DFT results

crystal; symmetry; theory; result
Ti2AuNiAl2; P-6m2; EAM (force field); "Voigt–Reuss–Hill shear modulus 22.20 GPa; modulus of elasticity (Hill average) 61.48 GPa; C11 122.4 GPa; C12 77.39 GPa; C13 54.89 GPa; C33 184.1 GPa"
SnK2SeTe; P21/m, no. 11; PET-OMat-S+D3(BJ) (machine-learned potential); "Voigt–Reuss–Hill shear modulus 7.75 GPa; modulus of elasticity (Hill average) 19.92 GPa; Γ-point frequency of the computational cell's topmost phonon branch 218.7 cm-1; ν (Hill average) 0.285; longitudinal wave velocity of the polycrystalline aggregate 2.711 km/s; vt (polycrystal) 1.486 km/s"